Within DFT (PBE), H2TaNbO6 (C2/c) is found to have a hole mass (harmonic mean over directions) of 1.843 m_e.
Within HSE06 hybrid DFT, ordered Ge0.75Si0.25 (R3m, no. 160) is found to have a calculated smallest direct gap of 0.902 eV.